DD-PBE0 on HSE06 geometries run on hexagonal lanthanum(III) oxide in P-3m1, germanium dopant on a lanthanum site (GeLa), charge -2, spin 1/2, about C1 symmetry, nucleus: La with 7 O at 2.34 to 2.81 Å, 3.89 Å from the atom with the most spin (remark: this charge is never the stable one; the isotropic part lacks core polarization) finished: isotropic part of the ¹³⁹La hyperfine tensor = 15.1 MHz, axial component T of the ¹³⁹La A-tensor (A∥ = a_iso + 2T) = 1.80 MHz
r2SCAN on HSE06 geometries run on tetragonal HfSiO4 (hafnium orthosilicate) in I4_1/amd, vacancy–lanthanum defect pair (VO–LaHf), charge +2, spin 1/2, about C1 symmetry, nucleus: La with 7 O at 2.28 to 2.44 Å, part of the defect, 4.83 Å from the atom with the most spin (remark: the defect's images may have set the spin's place; the isotropic part lacks core polarization) finished: isotropic part of the ¹³⁹La hyperfine tensor = 19.4 MHz, axial component T of the ¹³⁹La A-tensor (A∥ = a_iso + 2T) = 12.9 MHz